First-principles data

compound & space group & system & functional & remark & Bader charge of Be in the lowest-energy configuration [e] & magnetic moment of Be in the lowest-energy state [Bohr magnetons] & relaxation volume Ω_rel of the lowest-energy state [Å³] & shortest Be–N interatomic distance in the most stable configuration [Å] \\
\hline
orthorhombic MoN & No. 62 & vacancy-mediated migration of Be, substituting for Mo, with an Mo vacancy partner, cell setting b < c < a & r2SCAN & a structure wasn't relaxed in its final electronic state & 1.73 & 0 & -7.9 & 1.65 \\